DFT (PBEsol) predicts that nickel (Fm-3m, #225) (in shear on (001) along [110], other stresses relaxed) has a minimum acoustic wave modulus ρv_min² (14% shear strain) of 0.4 GPa.
HSE06 on r2SCAN geometries predicts that an In atom (with a share of the trapped electrons; neighbours O at 2.17, 2.18, 2.19 and 2.20 Å; H at 2.41 Å; nearest metal Ga at 2.71 Å; 2.07 Å from the defect) at an O vacancy with one H 2.3 Å away (charge -1; as H on metal; the missing O was bonded to 3 In and 1 Ga; the metals nearest to the vacant site are Ga at 1.8 Å, In at 2.1 Å, In at 2.3 Å, In at 2.7 Å and Zn at 3.0 Å) in a-InGaZnO (In:Ga:Zn = 3:1:2) (remark: such values missed their lab check, which had only other elements; a learned potential made the glass; the structure isn't a minimum in HSE06; it may ionize in a larger cell; metals trap two of the electrons, and in HSE06 such forms are almost never as stable as charge +1) has an indium-115 quadrupolar coupling C_Q of 229 MHz and an asymmetry parameter of the nuclear quadrupole interaction of 0.76.
r2SCAN meta-GGA predicts that Mg_Hf point defect close to the interface of amorphous HfO2 on amorphous InGaZn4O7 (0.7 Å into the amorphous HfO2 from interface 1, at a site bonded to 5 O) (remark: one site in one model; involves a charge at which the stack's own anions bond to each other; not converged with the cell's size; the same calculation in HSE06 missed its lab check) has a Fermi level above the amorphous InGaZn4O7 VBM at which charge states +2 and 0 have equal formation energy of 0.53 eV and a Fermi level above the amorphous InGaZn4O7 VBM at which charge states 0 and -2 have equal formation energy of 0.75 eV.
r2SCAN with HSE06 band edges predicts that an interstitial Pd atom in PZT 50/50 (R3m, #160) (in the growth that favours it most, with chemical potentials relative to the elements of 0 eV for Pd) (remark: a lower state may be missing; not checked against measurements) has a defect formation energy of the +4 charge state for E_F at the valence band edge of -3.44 eV, a defect formation energy of the +3 charge state for E_F at the valence band edge of -2.49 eV, a defect formation energy of the +2 charge state for E_F at the valence band edge of -1.54 eV, a defect formation energy of the +1 charge state for E_F at the valence band edge of 0.61 eV, a defect formation energy of the 0 charge state for E_F at the valence band edge of 2.95 eV and a defect formation energy at mid-gap of 2.33 eV.
r2SCAN ΔSCF on r2SCAN+rVV10 geometries predicts that a C atom (bonded to 3 H and N; one of 4 alike) of intact adsorbed Hf(NEtMe)4 on pristine monoclinic ZrO2(-111) (coverage 0.75 per nm²) (remark: not checked against measurements) has a C 1s CLS referenced to C bonded to 3 H and N in free Hf(NMeEt)4, average of 4 like atoms of -0.81 eV, an initial-state effect on the C 1s CLBE shift, referenced to C bonded to 3 H and N in Hf(NEtMe)4 vapor, mean over 4 such atoms of 0.39 eV and a C 1s core-level shift, final-state (screening) term, referenced to the average over 4 C bound to 3 H and N in gaseous TEMAH of -1.20 eV.
HSE06 ΔSCF on r2SCAN+rVV10 geometries predicts that an N atom (in C4H13N2OV; bonded to 2 C and V; one of 2 alike) of the adsorbed product of the step O-V(NMe2)3* + H2O → O-V(NMe2)2(OH)* + HNMe2 (earlier: V(NMe2)4 binds at O-H and loses NMe2 as HNMe2) on α-cristobalite SiO2(101) surface with 4.9 single silanol groups per nm² (coverage 0.61 per nm²) (remark: not checked against measurements; the product may have lower forms) has a N 1s XPS peak shift in binding energy, referenced to N with 3 bonded H neighbours in NH3 vapour of -1.40 eV.
harmonic transition-state theory on rev-vdW-DF2 gives the elementary step Ru(CH3)Cl(CO)3* + H* → RuCl(CO)3* + CH4* on Al/Ru-terminated RuAl(110) (remark: this method missed its lab check on barriers; a much lower path may exist) a log10 of the forward rate constant in site⁻¹ s⁻¹ at 200 °C and unit coverages of -4.6, a log10 of the forward rate constant in site⁻¹ s⁻¹ at 300 °C and unit coverages of -1.3, a log10 of the forward rate constant in site⁻¹ s⁻¹ at 400 °C and unit coverages of 1.1 and a log10 of the site-normalized backward rate constant in s⁻¹ at unit coverages, 300 °C of -2.0.
ωB97M-V/SMD//B3LYP-D4 with no outer waters predicts that the aqueous conversion of [TaO(C2H4NO2)2(OH)2]⁻ (pentagonal bipyramidal, singlet, ligand bound by 2 amine N and 2 carboxyl O) to [TaO(C2H4NO2)(C2H5NO2)(OH)3]⁻ (octahedral, singlet, ligand bound by 2 carboxyl O, protonated at amine N) (balanced by liquid water; ligand, in any protonation state: glycinate) (remark: not checked against measurements) has a standard Gibbs free energy change at 25 °C of 24.9 kJ/mol.
r2SCAN-D4/SMD//B3LYP-D4 gives the oxidation of the Si–C bond of the SiC or SiCO cluster model Si(OH)2F–CH2SiH3 by CH₃C(O)OOH (aq) (3 further explicit waters, etchant at 1 mol/L, multistep oxidation) (remark: this method missed its lab check; the change with temperature is unreliable) a log10 of the Eyring rate constant per bond (s⁻¹) at 80 °C and 1 M etchant of -2.0.
r2SCAN+rVV10 predicts that the reaction O-H* + SiCl4 → O-SiCl3* + HCl (first ligand exchange) on hydroxylated bixbyite In2O3(111) at a bridging-OH density of 3.4 nm⁻² (1.78 nm² cell) (remark: this method missed its lab check on barriers; a barrierless path may exist; a higher saddle may lie on the way; the saddle covers only a later part of the step; the saddle covers only part of the step) has a ΔE‡_rev (adsorbed products → TS) of 0.00 eV.
DD-r2SCAN predicts that a pair made of a N vacancy defect and an As-for-N substitution in wurtzite gallium nitride (P63mc, #186) (net spin 0 μB at charge +1 and 1 μB at charge 0, in a metastable form at charge +1) (remark: such values missed their lab check) has a vertical emission energy for radiative electron capture at charge state +1 of 0.10 eV, a vertical excitation energy from the defect level to the CBM, initial charge state 0 of 1.66 eV, a vertical emission energy for radiative hole capture at charge state 0 of 2.03 eV and a vertical photoionisation energy for hole release from charge state +1 of 3.59 eV.
HSE06 hybrid DFT gives a Re-for-Si substitution in zinc blende SiGe (an ordered alloy, charge 0, spin 1/2, about D2d symmetry, nucleus: Ge with 3 Si at 2.41 Å and 1 Re at 2.42 Å, 2.42 Å from the atom with the most spin, mean of 4 alike) (remark: the isotropic part lacks core polarization) a ⁷³Ge principal hyperfine coupling constant of smallest magnitude of 15.4 MHz, a ⁷³Ge hyperfine principal value A_2 (ordered by magnitude) of 16.2 MHz and a largest-magnitude principal value of the ⁷³Ge hyperfine tensor of 18.8 MHz.
TASK on r2SCAN geometries predicts that carbon-doped P6₃mc AlN with 1.39% substitution on the aluminum sublattice (6.7×10²⁰ dopant atoms/cm³) (periodic array of neutral dopants, at the undoped r2SCAN lattice, site symmetry m, no spin-orbit coupling) (remark: not checked against measurements; another form is close in energy, and other methods may prefer it) has a projection of the CBM state onto C of 6.2 % and a minority-minus-majority spin splitting of the conduction band minimum (CBM) of 0.158 eV.
HSE06-D3(BJ) on r2SCAN+rVV10 geometries gives a bilayer of GaSe-type GaInSe2 (Se-In-Ga-Se from the bottom) on SnSe2 sliding from AbC AbbA to AbC BccB stacking (sites lettered from the bottom, anions in capitals, strained to a common lattice) (remark: not checked against measurements) a change in the electrostatic potential jump, upper minus lower vacuum of -1.2 mV and a switchable out-of-plane polarization P_2D (half the absolute change in dipole per area) of 0.005 pC/m.
rev-vdW-DF2 gives the surface reaction Al(Me-amd)(C2H5)* ⟶ Al(C2H5)* + Me-amd* on an Al-terminated Ni2Al3(10-11) slab (Me-amd: N,N'-dimethylacetamidinate) (remark: this method missed its lab check; DFT didn't follow the whole path) an E_TS − E_IS, with the adsorbed reactant as initial state of 1.00 eV.
RPBE on rescaled rev-vdW-DF2 geometries gives H in place of one Ru atom in the top plane of the Ru(0001) surface (H sits at the side of the vacancy, whose formation is included) (remark: the same calculation in rev-vdW-DF2 missed its lab check on pure metals) a ΔE_sub for H replacing Ru, gas-phase ½ H2 and solid Ru references of 0.96 eV and an E_seg (vs. equivalent site 4.2 Å deep, negative when this site is preferred) of -1.54 eV.